First-principles data

AlN2Ti (I4_1/amd), substitutional Ni on the Al site (NiAl), chemically ordered alloy; r2SCAN; Ni Bader charge: 1.06 e; Ni magnetic moment: 1.48 Bohr magnetons; V_rel: 1.3 Å³; shortest nickel-nitrogen distance: 2.06 Å